* Ti2CoNi in P4/mmm: r²SCAN largest spin magnetic moment in an atom-centered sphere 1.47 Bohr magnetons
* Zr3Fe3NiGe2 in P-62m: HSE computed E_gap 0.00 eV
* Tl2VTe3O12 in R-3m: r²SCAN heat of formation -1.32 eV/atom
* Cs2MnI2Br4 in I4/mmm: r²SCAN+U+rVV10 n-type DOS effective mass 0.37 m_e, N_C (300 K) 5.6e+18 per cm³, splitting between the lowest CB and the next like-spin CB 0.07 eV, separation between E_c↑ and E_c↓ 2.63 eV, m_h* 0.99 m_e, hole DOS mass m_dh 2.9 m_e
* Sc5VRu6 in Cmmm: r²SCAN worst-axis ρ_0λ 9.82 ×10⁻¹⁶ Ω m²
* Ca7In3N2 in Cmmm: r²SCAN PDOS(E_F) of calcium 3d orbitals per eV per atom of Ca 0.29, PDOS(E_F) of indium 5s orbitals per eV per atom of In 0.022, PDOS(E_F) of indium 5p orbitals per eV per atom of In 0.97, PDOS(E_F) of nitrogen 2p orbitals per eV per atom of N 0.091
* EuBr2 in P4/n: r²SCAN+rVV10 average volume per atom 30.6 Å³ per atom
* Sr2MgPt3Zn4 in P-4m2: r²SCAN N(E_F) 0.42 per eV per atom
* Tl5PS4Br2 in Amm2: r²SCAN+rVV10 average volume per atom 30.0 Å³ per atom
* Ba10TiRu4O20 in Fmm2: r²SCAN average volume per atom 15.3 Å³ per atom
* KHgI3·H2O in Pna21: r²SCAN+rVV10 m_e* along a 0.32 m_e, effective mass of electrons along the crystallographic c axis 0.34 m_e, conduction-band effective mass along b 0.37 m_e
* VOBr in Pmmn: r²SCAN+U+rVV10 hole effective mass along the b axis 2.1 m_e, m_h* (∥ a) 2.5 m_e, m_h* (∥ c) 35 m_e